{"compound": "ordered Sr0.5Ca0.5Fe2As2", "space_group": "Cmmm", "method": "MACE-MPA-0 (machine-learned potential)", "incompressibility [GPa]": 81}
{"compound": "Sc2PBr2Cl", "space_group": "Pmmm", "method": "DFT (PBE)", "incompressibility [GPa]": 57}